Simulation summary

[r2SCAN shifted to the HSE06 gap] BaBiO(AsO4) in C2/m: n(589 nm) at 49° from c = 1.97, refractive index n along [010] at λ = 589 nm = 2.00, refractive index at 589 nm for light polarized at 27° to a = 2.05
[DFT (r2SCAN)] Co24Al5 in I-43m: shortest Co–Co distance = 2.26 Å, distance between the nearest cobalt and aluminum atoms = 2.48 Å
[DFT (r2SCAN)] BaNiIn4 in Cmcm: product of resistivity and electron mean free path along the least favourable axis = 29.2 ×10⁻¹⁶ Ω m²
[r2SCAN+rVV10] Al2SnOCl6 in P2_1/c: O 2p electron count per atom (filled states) = 5.2, occupied O 2p band centre relative to the VBM = -4.14 eV, Cl 3p electron count per atom (filled states) = 5.4, occupied Cl 3p band centre relative to the VBM = -2.02 eV